Simulation summary

Q: What does r2SCAN meta-GGA give for a Si dangling bond (backed by three N) with added F near the interface of Si3N4 on GaN(1-100) (4.5 Å into the amorphous Si3N4 from interface 1) (remark: one site in one model; shallow levels aren't counted; a lower structure may be missing)?
A: The stable charge state for E_F from E_V to E_C in GaN is 0.00 e.

Q: What does HSE06 hybrid DFT give for a Si-on-B substitution adjacent to a C-on-N substitution in hexagonal BN (at the measured lattice, charge +1, spin 1/2, about Cs symmetry, nucleus: N with 3 B at 1.43 to 1.46 Å, 3.21 Å from the atom with the most spin, mean of 2 alike)?
A: The isotropic ¹⁴N hfcc is 1.71 MHz, the dipolar hyperfine coupling T of ¹⁴N (A∥ = A_iso + 2T) is 0.94 MHz, the ¹⁴N quadrupole coupling constant e²qQ/h is -0.20 MHz, the asymmetry of the EFG tensor is 0.46, the Voronoi spin population of the atom is 0.015 electrons and the integrated s spin density inside the atomic PAW sphere is 0.001 electrons.

Q: What does DFT (PBEsol) give for the band of the symmetric Si-C stretch of CH3 bonded to Si (one mode per cell) at the reacting site before the step O-H* + O-SiMe2(NMe2)* → (O)2SiMe2* + HNMe2 (earlier: SiMe2(NMe2)2 binds at O-H and loses NMe2 as HNMe2) on hydroxylated alpha-Al2O3 (0001) carrying 15.3 × 10¹⁴ bridging OH/cm² (supercell cross-section 1.4 nm²) (remark: not checked against measurements; rough, from few k-points)?
A: The in-plane infrared intensity I_x + I_y per cell is 120 km/mol.

Task: estimate the ωB97X-D3(BJ) result for the metathesis reaction MoO2F2 + SiH(CH3)3 → MoH(O)2F + SiF(CH3)3 in the gas phase.
Answer: r(Mo–H) for the bond formed in the first product 1.70 angstrom, Mo-H Mayer BO (bond formed, product 1) 0.93, charge on Mo in the first product from Hirshfeld population analysis 0.97 e, new Si–F bond length in the second product 1.62 angstrom, MBO of the newly formed Si–F bond in product 2 1.07 and Hirshfeld atomic charge of Si in the second reaction product 0.45 e

Task: estimate the RPBE result for the C11b MoSi2(110) / 7 atomic planes of N-terminated rock-salt TaN(111) / C11b MoSi2(110) junction (listed from the bottom up, matched at 3:7:3 surface cells, strained by up to 3.3%, each crystal's close-packed rows turned from the last one's by 19° then 19°) (remark: the same calculation in r2SCAN missed its lab check; an idealized interface; a layer is distorted or partly rebuilt; counted to the lower form of the bare face).
Answer: work of adhesion between the lower MoSi2 and the TaN 1.45 J/m2 and adhesive work between TaN and the MoSi2 above it 1.24 J/m2

Task: estimate the HSE06 hybrid DFT result for a P-on-Si substitution adjacent to a B-on-C substitution in 3C-SiC (space group F-43m, #216) (3C polytype, charge +1, spin 1/2, about Cs symmetry, nucleus: C with 4 Si at 1.89 Å, 6.16 Å from the atom with the most spin, mean of 2 alike) (remark: probably depends on the cell's size).
Answer: isotropic ¹³C hyperfine coupling constant 3.42 MHz, b(¹³C) (where A∥ = a + 2b) 2.30 MHz, Voronoi spin population of the atom 0.020 electrons, integrated s spin density inside the atomic PAW sphere 0.001 electrons and integrated p spin density inside the atomic PAW sphere 0.012 electrons

Q: What does LAK on r2SCAN geometries give for an O atom (bonded to 1 In and 3 Ga; 3.53 Å from the defect) at an O vacancy (charge +2; the missing O was bonded to 1 In, 1 Ga and 1 Zn; nearest metals Ga at 2.4 Å, Zn at 2.6 Å, In at 2.6 Å, Ga at 2.8 Å and Ga at 2.9 Å) in amorphous In-Ga-Zn oxide (In:Ga:Zn = 1:4:1) (remark: such values missed their lab check; a learned potential made the glass)?
A: The ¹⁷O quadrupolar coupling constant C_Q is -1.34 MHz.

Task: estimate the r2SCAN+rVV10 result for SiH2(NHtBu)2 adsorbed on hydroxylated β-Ga2O3(010), with 5.8 terminal OH and 5.8 bridging OH per nm² (non-dissociative adsorption, θ = 0.49 nm⁻²).
Answer: length of the shortest O-H···N H-bond, measured from the surface H atom to the acceptor 2.02 angstrom, largest adsorption-induced change in Si-H bond length 0.032 angstrom, largest adsorption-induced change in Si-N bond length -0.022 angstrom and largest adsorption-induced change in C-N bond length 0.016 angstrom

Task: estimate the r2SCAN meta-GGA result for Cd diffusion by exchange with a vacancy in cubic HfC (space group Fm-3m, #225) (Hf-site species + V_Hf pair, chemical-potential range cut off by elemental precipitation or spontaneous vacancies, stability against other compounds not imposed) (remark: this method missed its lab check; a lower resting form isn't counted; a lower path may be missing; diffusion in real samples may be far faster).
Answer: diffusion activation energy at the equilibrium vacancy concentration under Hf-rich conditions 10.29 eV and diffusion activation energy at the equilibrium vacancy concentration under C-rich conditions 8.85 eV

Task: estimate the RPBE-D3//r2SCAN+rVV10 result for PH3 adsorbed on the clean m-ZrO2(001) surface (non-dissociative adsorption, θ = 0.93 nm⁻²) (remark: not checked against measurements; the surface is metastable, as it has a lower form).
Answer: adsorption energy E_ads (negative = exothermic) -0.65 eV

Task: estimate the optB86b-vdW on r2SCAN geometries result for a Bi-on-Al substitution in hexagonal Ti2AlN (space group P63/mmc, #194) (remark: not checked against measurements).
Answer: solution energy of Bi relative to bulk Bi and bulk Al 0.87 eV

Task: estimate the r2SCAN meta-GGA result for Pt on B's site in ZrB2 (space group P6/mmm).
Answer: Pt Bader charge -1.77 e, μ(Pt) 0 Bohr magnetons, relaxation volume 17.7 Å^3, shortest Pt-B interatomic distance 2.05 angstrom and shortest Pt-Zr interatomic distance 2.65 angstrom